Simulation summary

N2(ads) → 2 N(ads) on Rh(111) covered with 4.0 NH nm⁻², cell cross-section 1.01 nm^2
functional: r2SCAN+rVV10//rev-vdW-DF2
remark: the same calculation in rev-vdW-DF2 missed its lab check on clean surfaces' barriers; the slab's lower magnetic state isn't used
forward barrier E_a,fwd, referenced to the adsorbed reactant: 2.45 eV
E_a,rev (from separately adsorbed products): 2.75 eV
apparent activation barrier, referenced to the gas-phase reactant: 1.76 eV
transition-state destabilisation relative to the clean surface, both energies referenced to the gas (positive = less stable): 0.31 eV

the reaction CH3NH2* → CH2NH2* + H* on Mo(321)
functional: optB88-vdW//rev-vdW-DF2
remark: the same calculation in rev-vdW-DF2 missed its lab check
forward barrier E_a,fwd, referenced to the adsorbed reactant: 0.73 eV
apparent activation barrier, referenced to the gas-phase reactant: -0.66 eV

NH3* → NH2* + H* on the N-terminated ε-TaN(10-11) surface
functional: r2SCAN+rVV10//rev-vdW-DF2
remark: the same calculation in rev-vdW-DF2 missed its lab check
forward barrier E_a,fwd, referenced to the adsorbed reactant: 0.83 eV
apparent activation barrier, referenced to the gas-phase reactant: -1.01 eV

elementary step CH3C(CH3)O* + * → CH3C(CH2)O* + H* on Cu(111)
functional: RPBE//rev-vdW-DF2
remark: the reactant is unbound in this method, so this means little
forward barrier E_a,fwd, referenced to the adsorbed reactant: 1.40 eV

surface reaction SiH2Cl(a) → SiHCl(a) + H(a) on the Si termination of TiSi(210) (unit cell axes b < c < a)
functional: optB88-vdW//rev-vdW-DF2
remark: the same calculation in rev-vdW-DF2 missed its lab check
forward barrier E_a,fwd, referenced to the adsorbed reactant: 0.38 eV

bond-breaking step that turns adsorbed SiClF3 into adsorbed SiClF2 plus fluorine adatom on Co/Si-terminated CoSi(100)
functional: RPBE//rev-vdW-DF2
remark: only an estimate, as no saddle converged; the reactant is unbound in this method, so this means little
forward barrier E_a,fwd, referenced to the adsorbed reactant: 0.88 eV

the reaction Al(CH3)ClF* → Al(CH3)F* + Cl* on Al-terminated Al3Ta(110)
functional: rev-vdW-DF2
remark: this method missed its lab check
forward barrier E_a,fwd, referenced to the adsorbed reactant: 0.54 eV
apparent activation barrier, referenced to the gas-phase reactant: -1.51 eV

elementary step CH3C(C)C(C)CH2* + * → CH3C(C)C(C)CH* + H* on Ru(10-11)
functional: RPBE//rev-vdW-DF2
forward barrier E_a,fwd, referenced to the adsorbed reactant: 0.79 eV

H elimination from adsorbed cyclo[CH2CH2CH2CH2CH2] to adsorbed cyclo[CH2CH2CH2CH2CH] plus adsorbed H on the Si-terminated NiSi2(111) surface
functional: rev-vdW-DF2
remark: this method missed its lab check
forward barrier E_a,fwd, referenced to the adsorbed reactant: 1.41 eV
apparent activation barrier, referenced to the gas-phase reactant: 1.01 eV

CHOH* decomposition to CH* + OH* on an Si-terminated IrSi(011) slab with axes labelled so that b < a < c
functional: RPBE//rev-vdW-DF2
forward barrier E_a,fwd, referenced to the adsorbed reactant: 0.12 eV

the reaction Ti(CH3NCH2)* → Ti* + CH3NCH2* on Si-terminated C54-TiSi2(111)
functional: r2SCAN+rVV10//rev-vdW-DF2
remark: the same calculation in rev-vdW-DF2 missed its lab check; the saddle has no imaginary mode on a rigid slab; an earlier saddle may be higher
forward barrier E_a,fwd, referenced to the adsorbed reactant: 0.95 eV

dissociation of adsorbed CH2 into CH* and H* on Si-terminated t-MoSi2(112) (tetragonal)
functional: optB88-vdW//rev-vdW-DF2
remark: the same calculation in rev-vdW-DF2 missed its lab check
forward barrier E_a,fwd, referenced to the adsorbed reactant: 0.77 eV